First-principles data

| Compound | Symmetry | Functional | Mean distance from the Pb site to its 2 nearest neighbours [Å] |
|---|---|---|---|
| BrClH4O2Pb | Cm, monoclinic | PBEsol | 2.515 |